Simulation summary

## ordered K1.5Na0.5AuAs in #6
HSE06 results
shortest distance from As to its first shell of neighbours: 2.499 Å
longest distance from As to its first shell of neighbours: 2.503 Å